First-principles data

Calculations on Al2BaS2Se2 [Cccm] with AK13 yield an electron effective mass of 0.71 m_e.
With LDA, we obtain for Li3OPSe3 [Cm] an electron effective mass of 0.77 m_e.
Calculations on ScSeCl [Pmmn] with rVV10 (remark: doubtful) yield an electron effective mass of 1.86 m_e.
With rev-vdW-DF2, we obtain for F6LuRh [R-3] (remark: doubtful) an electron effective mass of 2.10 m_e.
Calculations on CsLiO4S [F-43m] with vdW-DF2 yield an electron effective mass of 0.58 m_e.
Calculations on AlNbO4 [I4_1md] with r2SCAN yield an electron effective mass of 2.00 m_e.
Calculations on PtTeO3 [P21/m] with mTASK yield an electron effective mass of 0.73 m_e.
Calculations on Al4S2SeTe [R3m] with r²SCAN+D3(BJ) yield an electron effective mass of 0.50 m_e.
With PBEsol+SOC, we obtain for BiO6Sr2Ta [Fm-3m] an electron effective mass of 0.47 m_e.
Calculations on Ag2CdCl6Sr [R3] with MS1 yield an electron effective mass of 0.39 m_e.
Calculations on Al3BNP3 [Pmm2] with HSE06 yield an electron effective mass of 0.61 m_e.
With MS1, we obtain for InAl5AsSb5 [P3m1] an electron effective mass of 0.10 m_e.